{"compound": "reaction Co(iPr-dad)* → Co* + iPr-dad* on Co/Si-terminated CoSi2(110)", "system": "iPr-dad: 1,4-diisopropyl-1,4-diazabutadiene", "method": "RPBE//rev-vdW-DF2", "remark": "this method puts whole depositions too far uphill", "reaction energy for separately adsorbed reactants and products [eV]": -0.17}
{"compound": "CaMgSi2O6 in non-crystalline form", "system": "reaction Mg-O + NH3 → Mg-NH2 + H-O of one molecule with one Mg-O bond, at one 2.01 Å bond picked for a low transition state, with the attacked Mg bonded to 4 O, and the leaving O to 1 Si, 2 Mg and 1 Ca at angles of 87°, 113° and 126° to the bond, at the transition state", "method": "r²SCAN+rVV10", "remark": "a learned potential made the glass; other bonds change too", "Bader effective charge of the Mg being attacked [e]": 1.67, "Bader effective charge of the departing O atom [e]": -1.54, "Bader effective charge of the N atom originating from the molecule [e]": -1.52, "Bader charge q(H) of the transferred atom [e]": 0.66}
{"compound": "perovskite BaTiO3 with 1 Ga for Ti and 1 interstitial H in 8 formula units", "system": "lowest arrangement found, stress-free, space group P1, pseudocubic axes a ≤ b ≤ c, single domain at 0 K and fixed strain", "method": "DFT-LDA", "remark": "the same calculation in r2SCAN+rVV10 missed its lab check; the cell is polar, so this may be a frozen ferroelectric's response", "lowest principal static dielectric constant": 41.8, "median eigenvalue of the static permittivity tensor ε_s": 72.1, "max. principal static k-value": 199}
{"compound": "oxygen vacancy (V_O) in the vicinity of the Al2SiO5/GaN(0001) interface", "system": "3.7 Angstrom into the amorphous Al2SiO5 layer from interface 2, the N-face (000-1) GaN/Al2SiO5 interface, site bonded to 1 Al, 1 Si", "method": "TASK", "remark": "one site in one model; one charge is only metastable; includes a wider rearrangement of the stack; not converged with the cell's size; a lower structure may be missing; the same calculation in HSE06 missed its lab check", "(+2/+1) charge transition level above the VBM of GaN [eV]": 3.43}